We ran HSE06 hybrid DFT on triclinic Cs2K2AgAuSb2 (#2) (remark: doubtful: it includes the strain energy of another functional's geometry) and found that its formation energy referenced to the P21/m phases of CsKAgSb and CsKAuSb is -0.785 meV per atom.